crystal  symmetry  case  theory  result  measured
A15 Nb3Si  Pm-3n, no. 223  -  HSE06  density of states within about 0.2 eV of the Fermi level 0.889 states/eV per atom  -
cubic Cu2Se  Pn-3m, no. 224  -  Hartree-Fock  computed band gap 9.02 eV  Cu2Se (α, Fm-3m): band gap = 1.25 eV
Mo2Ag3Co3  Amm2  +3% uniaxial strain along [010], other dimensions held  r2SCAN  net magnetic moment 0.60 μB/atom  -
tetragonal FeTl3  P42/mnm, no. 136  -  PET-OMat-S (machine-learned potential)  formation energy 0.29 eV/atom  -
rhombohedral Ag3CuSe2  R32, no. 155  -  r2SCAN  density 7.110 g/cm³; mean distance to the nearest neighbour 2.511 Å; lattice constant a 7.271 Å; lattice constant c 8.343 Å; mean distance from the Cu site to its 2 nearest neighbours 2.301 Å  Ag1.5Cu0.5Se (alloy, fcc, Fm-3m): density = 7.9 g/cm³ (573 K, X-ray diffraction)
monoclinic Cu4Al3  C2/m, no. 12  -  PBEsol  formation energy -0.16 eV/atom  -
tetragonal BeMnS2  I-42d, no. 122  3 GPa  WC  hole mass (harmonic mean over directions) 1.245 m_e; largest spin moment on one atom 3.747 μB  -
orthorhombic Ni3GeS4  Fmm2, no. 42  -  LDA  density of states within about 0.4 eV of the Fermi level 0.781 states/eV per atom  -